DFT results

We ran DD-RSH-CAM on Mn on B's site in Al7BN8 (Cm) (an ordered alloy) (remark: a charge may not be stable; the carriers may be the host's own; a further charge may be stable; this method missed its lab check) and found that its minimum stable charge state is -3 e.

We ran r²SCAN with HSE06 band edges on platinum substituting for aluminum in ordered Sc0.125Al0.875N (Cm) (ordered-alloy cell, site 2a, N coordination number 4, mean interatomic distance to these N atoms 1.91 Å) and found that its minimum stable charge state is -3 e.

We ran DD-RSH-CAM on ruthenium substituting for magnesium in MgAl2O4 spinel (Fd-3m) (remark: a charge may not be stable; a further charge may be stable) and found that its minimum stable charge state is -3 e.

We ran r²SCAN with HSE06 band edges on W on In's site in InAl3P4 (P-43m) (an ordered alloy) (remark: a further charge may be stable) and found that its minimum stable charge state is -1 e.

When tantalum at an interstitial site in Bi3SbTe6 (R-3m) (alloy with ordered site occupancies) is calculated with r²SCAN+rVV10 with HSE06 band edges (remark: a lower state may be missing; a further charge may be stable; this method missed its lab check), the minimum stable charge state is 0.00 e.

We ran r²SCAN with HSE06 band edges on Cu on Zr's site in HfZrO4 (Cmmm) (remark: a further charge may be stable; this method missed its lab check) and found that its minimum stable charge state is -3 e.

When K on Mg's site in MgZn7Se8 (F-43m) (an ordered alloy) is calculated with DD-RSH-CAM (remark: this method missed its lab check), the minimum stable charge state is -1 e.

When yttrium substituting for bismuth in orthorhombic SrBi2Ta2O9 (Cmc2_1) is calculated with r²SCAN with HSE06 band edges, the minimum stable charge state is 0.00 e.

When interstitial Ag in luzonite Ga3AlAs4 (P-43m) (an ordered alloy) is calculated with r²SCAN with HSE06 band edges (remark: a lower state may be missing; the guest may have taken a host atom's site), the minimum stable charge state is -1 e.

We ran r²SCAN with HSE06 band edges on nickel substituting for silicon in zircon-type ZrSiO4 (remark: the carriers may be the host's own; a charge may not be stable; this method missed its lab check) and found that its minimum stable charge state is -3 e.

When Pd on Al's site in Al8SbAs7 (F-43m) (an ordered alloy, on the 16e site with 3 As + 1 Sb neighbours at a mean 2.49 Å) is calculated with r²SCAN with HSE06 band edges (remark: a charge may not be stable), the minimum stable charge state is -2 e.

We ran HSE06 on nickel substituting for gallium in ordered Ga0.875Al0.125As (F-43m) (ordered-alloy cell, site 4a, As coordination number 4, mean interatomic distance to these As atoms 2.46 Å) (remark: a charge may not be stable; this method missed its lab check) and found that its minimum stable charge state is -2 e.